DFT results

At the DFT (r2SCAN) level, c-BN(001) contacted by Rh₂Si shows an interfacial energy σ of 3.96 J/m2.
According to r²SCAN+rVV10 with HSE06 band edges, rhombohedral YOF(0001) on cubic GeTe(111) has a valence-band edge of YOF above that of GeTe of -3.39 eV and a conduction-band edge of YOF above that of GeTe of 2.99 eV.
At the DFT (r2SCAN) level, Hf2Ga on Si(001) shows an interfacial energy σ of 0.14 J/m2.
At the r²SCAN with HSE06 band edges level, the a-ZrO₂–Sn₃Al interface (remark: a learned potential made the glass; doubtful) shows a p-SBH of 4.132 eV.